First-principles data

With rev-vdW-DF2, we obtain for NaSb4I12Br7Cl24 (P1) a V/N of 33 Å³ per atom. Calculations on Hg2ZnBeS4 (I-4) with DFT-r2SCAN yield a calculated VBM–CBM gap of 1.5 eV. With BEEF-vdW, on RPBE's structures, we obtain for the (001) surface of Mn2Al2Si (P4/nmm) (slab: large) an E_ads(H) from BEEF-vdW of -0.49 eV, an E_ads(S) from BEEF-vdW of -1.76 eV and a BEEF-vdW adsorption energy of H relative to that of S of 1.28 eV. With DFT-r2SCAN, we obtain for NiIr2Sn6 (Immm) a V/N of 21 Å³ per atom. With G0W0@HSE06 (with r2SCAN's spin-orbit coupling added), we obtain for Cd2GaAlAs2S2 (P21) (start: HSE06) a lowest direct QP gap from one-shot GW on HSE06 with spin-orbit interaction included of 2.36 eV and a smallest vertical gap relative to the band gap E_g, both from HSE06-based G₀W₀ with spin-orbit effects included of 0.00 eV. With DFT-r2SCAN, we obtain for KGaAl2Te4 (C2/c) a net magnetization of 0.0 μ_B/atom. With r2SCAN+U, we obtain for SrCa3Mn8O16 (Pmn21) a heat of formation of -2.4 eV atom⁻¹. Calculations on a helium interstitial (He(i)) in Sc5Ta2N8 (Immm) with DFT-r2SCAN yield a binding energy of an extra helium atom to the host lattice of -0.70 eV, a relaxation volume of one He interstitial of 1.8 Å^3 and a change in total magnetization of the cell upon insertion of one He atom of 0.00 Bohr magnetons.